La2O2In2Se3S, nanosheet by PBE → mean distance to the nearest neighbour 2.527 Å, height between the outermost atoms 12.50 Å, lattice constant a 3.935 Å, mean distance from the In site to its first shell of neighbours 2.774 Å
WSSe (P-6m2), using the ReSSe cell parameters by PBE+D3(BJ) → mean distance to the nearest neighbour 2.459 Å, mean distance from the W site to its 6 nearest neighbours 2.459 Å
TaVO5 (P2/m), using the TaNbO5 cell parameters by PBEsol → mean distance to the nearest neighbour 1.858 Å, mean distance from the V site to its 6 nearest neighbours 1.974 Å
InGa2Al3N6 (P3m1), -3% uniaxial deformation along [0001], cell otherwise fixed by PBEsol → mean distance to the nearest neighbour 1.901 Å, shortest distance from Al to its first shell of neighbours 1.863 Å, longest distance from Al to its first shell of neighbours 1.919 Å
TaNbP2 (C2), (010) biaxial strain, ε∥ = +1%, ε⊥ = 0 by PBE → mean distance to the nearest neighbour 2.550 Å, shortest distance from Nb to its first shell of neighbours 2.550 Å, longest distance from Nb to its first shell of neighbours 2.569 Å
WV3Si2Ge2 (Pm), [010], [100] shear strain component = +3% by r2SCAN → mean distance to the nearest neighbour 2.519 Å, shortest distance from Si to its first shell of neighbours 2.498 Å, longest distance from Si to its first shell of neighbours 3.064 Å
Nb2InC MAX phase (P63/mmc), +1.5% biaxial strain in the (11-20) plane, other dimensions held by r2SCAN → mean distance to the nearest neighbour 2.420 Å, shortest distance from In to its first shell of neighbours 3.089 Å, longest distance from In to its first shell of neighbours 3.218 Å
Ru4N (Pm-3m), on the lattice of Fe4N by PBEsol → mean distance to the nearest neighbour 1.997 Å, mean distance from the Ru site to its first shell of neighbours 2.354 Å
ZrTe2 (P-3m1), +2.25% biaxial strain in the (0001) plane, other dimensions held by PBE+D3(BJ) → mean distance to the nearest neighbour 2.904 Å, shortest distance from Te to its first shell of neighbours 2.904 Å, longest distance from Te to its first shell of neighbours 2.904 Å
CsLaTi2S6 (P-6m2), using the CsLaTi2Se6 cell parameters by PBEsol → mean distance to the nearest neighbour 2.635 Å, mean distance from the S site to its 2 nearest neighbours 2.436 Å
TaIrCo2 (P4/mmm), [110], [001] shear strain component = +1.12% by PBE → mean distance to the nearest neighbour 2.633 Å, shortest distance from Ta to its first shell of neighbours 2.633 Å, longest distance from Ta to its first shell of neighbours 2.661 Å
YAu2 (I4/mmm), using the ScAu2 cell parameters by PBEsol → mean distance to the nearest neighbour 2.869 Å, mean distance from the Y site to its 10 nearest neighbours 2.880 Å